First-principles data

At the DFT-PBEsol level, Fe2P-type barium chloride (under uniaxial strain of -1% in the [11-20] direction) shows a mean transverse strain of 0.354 %.

According to DFT-PBEsol, InGa2Al3N6 (P3m1) (-3% uniaxial strain along [0001]) has a mean transverse strain of 0.751 %.